Simulation summary

Q: What does r²SCAN+SOC give for ScCoRh₂B [P4/mmm]?
A: The magnetocrystalline anisotropy constant is 0.43 MJ/m³ and the magnetic anisotropy energy (MAE) is 0.17 meV per magnetic atom.

Q: What does r²SCAN+SOC give for Y₂CoGaC [P4/mmm]?
A: The magnetocrystalline anisotropy constant is 0.49 MJ/m³ and the magnetic anisotropy energy (MAE) is 0.28 meV per magnetic atom.

Q: What does r²SCAN+SOC give for Ti5Fe4Ga [P4/mmm]?
A: The magnetocrystalline anisotropy constant is 0.14 MJ/m³ and the magnetic anisotropy energy (MAE) is 0.031 meV per magnetic atom.

Task: estimate the r²SCAN+SOC result for Fe₂CoGaC [C2/m].
Answer: magnetocrystalline anisotropy constant 0.83 MJ/m³ and magnetic anisotropy energy (MAE) 0.095 meV per magnetic atom